Calculations on Al3 Sb1 Te3 [Pmm2, orthorhombic] (temperature: 300) with r²SCAN+rVV10 yield a r2SCAN BTE lattice thermal conductivity along c at 300 K of 4.70 W/mK. Calculations on Ge4 K10 S17 Zn4 [I-4m2, tetragonal] (temperature: 300) with r2SCAN meta-GGA yield a r2SCAN BTE lattice thermal conductivity along c at 300 K of 0.42 W/mK. With r2SCAN meta-GGA, we obtain for Al1 As1 Be2 Se2 [Cmc2_1, orthorhombic] (temperature: 300) a r2SCAN BTE lattice thermal conductivity along c at 300 K of 43.37 W/mK. With r2SCAN meta-GGA, we obtain for Al1 Be2 Co1 Lu2 O8 [P2_1/c, monoclinic] (temperature: 300) a r2SCAN BTE lattice thermal conductivity along c at 300 K of 10.04 W/mK.